Compound	Space group	System	Theory	Result	observed
tetragonal Lu₂AsPO₈	No. 119	(100) biaxial strain, ε = +1.6%	PBE0@PBE	calculated band gap 6.87 eV	-
wurtzite SiC	-	(0001) biaxial strain, ε = -1.5%	r²SCAN	electron effective mass 0.35 m_e	unstrained SiC (phase not stated): electron mass = 0.6 m_e